DFT results

Pd diffusion along the Σ11 (113)[1-10] symmetric tilt grain boundary in fcc Ir; RPBE (remark: the same calculation in r2SCAN missed its lab check); Arrhenius activation energy for diffusion along [1-10], including any point-defect formation term: 2.53 eV; Arrhenius activation energy for diffusion along [33-2], including any point-defect formation term: 3.50 eV; activation energy in the easiest direction minus the bulk value: -1.38 eV; ΔQ + E_seg for the direction of lowest activation energy, with ΔQ = Qgb − Q_bulk: -1.61 eV
transgranular (lattice) diffusion of In in fcc Rh; DFT-PBEsol (remark: the same calculation in r2SCAN missed its lab check); activation energy of diffusion, Ea, with any defect formation energy included: 3.76 eV
Co diffusion along the (21-31) twin boundary in hcp Ru; DFT-PBEsol (remark: the same calculation in r2SCAN missed its lab check); Arrhenius activation energy for diffusion along [-12-1-3], including any point-defect formation term: 2.50 eV; activation energy including any defect formation (in the plane, perpendicular to [-12-1-3]): 3.05 eV; activation energy in the easiest direction minus the bulk value: -2.69 eV; ΔQ + E_seg for the direction of lowest activation energy, with ΔQ = Qgb − Q_bulk: -3.19 eV
H diffusion in bulk fcc Cu; DFT-PBEsol (remark: the same calculation in r2SCAN missed its lab check); activation energy of diffusion, Ea, with any defect formation energy included: 0.40 eV
Al diffusion along the Σ19 (116)[1-10] symmetric tilt grain boundary in bcc Mo; DFT (r2SCAN) (remark: this method missed its lab check; may depend on the cell's width; a lower path may exist); Arrhenius activation energy for diffusion along [33-1], including any point-defect formation term: 3.52 eV; activation energy in the easiest direction minus the bulk value: -2.93 eV; ΔQ + E_seg for the direction of lowest activation energy, with ΔQ = Qgb − Q_bulk: -3.60 eV